DFT results

crystal; case; functional; remark; result
amorphous Ga-Zn oxide (Ga:Zn = 1:1); Ga atom (bonded to 4 O at 1.82 to 1.87 Å), defect-free, quenched sample 3; DFT-r2SCAN; "such values missed their lab check; a learned potential made the glass; the sign means little, as η is near 1"; "C_Q (e²qQ/h) of ⁷¹Ga 12.3 MHz; asymmetry parameter of the nuclear quadrupole interaction 0.94"
amorphous In-Ga-O with In:Ga = 1:5; "Ga atom (with a share of the trapped electrons; neighbours O at 1.91, 1.94 and 1.95 Å; nearest metal Ga at 2.43 Å; 1.55 Å from the defect) at an O vacancy with one H 2.9 Å away (charge -1; as H on metal; the missing O was bonded to 4 Ga; the metals nearest to the vacant site are Ga at 1.4 Å, Ga at 1.5 Å, Ga at 2.4 Å, Ga at 3.5 Å and Ga at 3.8 Å)"; LAK on r2SCAN geometries; "such values missed their lab check; a learned potential made the glass; metals trap two of the electrons, and in HSE06 such forms are almost never as stable as charge +1"; "C_Q (e²qQ/h) of ⁷¹Ga -26.6 MHz; asymmetry parameter of the nuclear quadrupole interaction 0.07"
amorphous Ga-Zn oxide (Ga:Zn = 2:1); "Ga atom (bonded to 4 O; 3.76 Å from the defect) at an O vacancy (charge 0; the missing O was bonded to 2 Ga and 1 Zn; nearest metals Ga at 1.2 Å, Ga at 1.5 Å, Zn at 2.7 Å, Ga at 3.5 Å and Zn at 3.6 Å)"; LAK on r2SCAN geometries; "such values missed their lab check; a learned potential made the glass; includes a lasting rearrangement of the glass"; C_Q (e²qQ/h) of ⁷¹Ga 10.1 MHz
amorphous In-Ga-O with In:Ga = 1:2; "Ga atom (bonded to 4 O; 2.50 Å from the defect) at interstitial H (charge -1; as a hydroxyl; nearest metals Ga at 2.4 Å, Ga at 2.4 Å, Ga at 2.5 Å, In at 2.6 Å and Ga at 3.1 Å)"; DFT-r2SCAN; "such values missed their lab check; a learned potential made the glass; metals trap two of the electrons, and in HSE06 such forms are almost never as stable as charge +1; includes a lasting rearrangement of the glass"; "C_Q (e²qQ/h) of ⁷¹Ga 13.9 MHz; asymmetry parameter of the nuclear quadrupole interaction 0.59"
amorphous Ga₂O₃; Ga atom (bonded to 4 O at 1.82 to 1.99 Å), defect-free quenched configuration #5; HSE06 on r2SCAN geometries; "such values missed their lab check; a learned potential made the glass"; C_Q (e²qQ/h) of ⁷¹Ga 22.5 MHz
amorphous mixed oxide of indium, gallium and zinc in the atomic proportions 2:3:1; "Ga atom (neighbours O at 1.85, 1.88, 1.89 and 1.91 Å; nearest metal Zn at 2.93 Å; 2.15 Å from the defect) at an O vacancy (charge +2; the missing O was bonded to 1 In and 2 Ga; nearest metals Ga at 1.9 Å, In at 2.0 Å, Ga at 2.2 Å, In at 2.9 Å and Ga at 3.6 Å)"; DFT-r2SCAN; "such values missed their lab check; a learned potential made the glass; includes a lasting rearrangement of the glass"; "C_Q (e²qQ/h) of ⁷¹Ga 29.6 MHz; asymmetry parameter of the nuclear quadrupole interaction 0.38"
amorphous Ga-Zn-O with Ga:Zn = 1:2; "Ga atom (bonded to 5 O; 2.73 Å from the defect) at interstitial H (charge +1; as a hydroxyl; nearest metals Ga at 2.4 Å, Zn at 2.5 Å, Zn at 2.5 Å, Zn at 2.7 Å and Zn at 2.7 Å)"; DFT-r2SCAN; "such values missed their lab check; a learned potential made the glass; includes a lasting rearrangement of the glass"; "C_Q (e²qQ/h) of ⁷¹Ga 16.9 MHz; asymmetry parameter of the nuclear quadrupole interaction 0.85"
amorphous Ga-Zn-O with Ga:Zn = 5:1; "Ga atom (bonded to 5 O; 3.57 Å from the defect) at an O vacancy (charge +2; the missing O was bonded to 3 Ga; nearest metals Ga at 1.8 Å, Ga at 1.9 Å, Ga at 2.6 Å, Ga at 3.2 Å and Ga at 3.3 Å)"; LAK on r2SCAN geometries; "such values missed their lab check; a learned potential made the glass; includes a lasting rearrangement of the glass"; C_Q (e²qQ/h) of ⁷¹Ga 14.7 MHz
amorphous mixed oxide of indium, gallium and zinc in the atomic proportions 1:4:1; "Ga atom (bonded to 5 O; 2.92 Å from the defect) at an O vacancy holding one H (charge +1; as H on metal; the missing O was bonded to 2 Ga; nearest metals Ga at 1.8 Å, Ga at 2.4 Å, Zn at 2.7 Å, Ga at 2.9 Å and Zn at 3.0 Å)"; HSE06 on r2SCAN geometries; "such values missed their lab check; a learned potential made the glass"; C_Q (e²qQ/h) of ⁷¹Ga -30.0 MHz